Simulation summary

formula	symmetry	system	functional	average outward breathing displacement of the defect's nearest neighbours [Å]	largest host-atom relaxation distance [Å]
magnesium cadmium mercury telluride (MgCdHgTe3)	Imm2, #44	neutral missing Te atom (next to 2 Cd and 2 Mg), 30-site supercell	r2SCAN	-0.142	0.904
WTaSSe3	P3m1, #156	neutral missing Se atom (site 2 of 3), 24-site supercell	r2SCAN+D3(BJ)	-0.051	0.058
hafnium zirconium niobium sulfide (HfZrNbS6)	P3m1, #156	neutral Nb on the Hf site, 36-site supercell	r2SCAN+D3(BJ)	-0.031	0.036
ZrPtGe2	Pmn21	neutral Pt-on-Ge antisite (9-fold site), 32-atom cell	PBEsol	-0.024	0.265
HgCd2S2Se	P3m1, #156	neutral missing Cd atom (next to 1 S and 3 Se), 24-site supercell	PBE	-0.164	0.167
Ti2CO	R-3m, #166	neutral missing C atom, 28-site supercell	PBEsol	0.085	0.089
CoAg	R-3m	neutral Co-on-Ag antisite, 32-atom cell	PBEsol	-0.081	0.140
lead tin oxide (PbSnO2)	P4/nmm, #129	neutral missing O atom (next to 4 Sn), +1.6% biaxial strain in the (001) plane, 32-atom supercell	rev-vdW-DF2	-0.028	0.048
Zn2Cd2S3Se	P3m1, #156	neutral missing S atom (next to 4 Cd), 32-site supercell	r2SCAN	-0.369	0.459
lanthanum aluminum gallium oxide (La3Al2GaO9)	P-3m1, #164	neutral missing Al atom, 45-site supercell	PBE	0.134	0.342
InAlO3	R3c	neutral Al vacancy, 40-atom cell	PBE	0.196	0.295
LiB4Ge	Pmmm, #47	neutral missing B atom (site 1 of 2), 24-site supercell	PBE	0.280	0.486
orthorhombic PdSi	-	neutral missing Pd atom, 32-site supercell	PBEsol	-0.087	0.193
Ga4TeSeS2	P3m1, #156	neutral missing S atom (site 1 of 2), 32-site supercell	PBE+D3(BJ)	-0.133	0.133
MoWSTe3	P3m1, #156	neutral S on the W site, 24-site supercell	rev-vdW-DF2	0.103	0.159
SnPb2Br2I4	P3m1, #156	neutral missing I atom (site 2 of 4), 36-site supercell	PBE+D3(BJ)	-0.219	0.296
Al2ZnO4 spinel	-	neutral missing O atom, 28-site supercell	r2SCAN	-0.090	0.454
YBiO2Te	I4mm, #107	neutral missing Y atom, 25-site supercell	LDA	0.137	0.139
Al3GaN4	Pm-3m	neutral N vacancy (next to 6 Al), 32-atom cell	PBEsol	0.029	0.029
LaB4C2	Amm2	neutral B vacancy (5-fold site), 28-atom cell	PBE	0.077	0.253
Ga2CdO4 spinel	-	neutral missing Ga atom, 28-site supercell	PBEsol	0.242	0.280
NbSi2	P3212	neutral Nb-on-Si antisite, 27-atom cell	r2SCAN	0.017	0.119
wurtzite CdSe	P6_3mc, #186	neutral missing Se atom, 36-site supercell	PBEsol	-0.310	0.748
PbSi5C6	P3m1, #156	neutral Pb on the Si site (site 5 of 5), 36-site supercell	PBE	0.278	0.361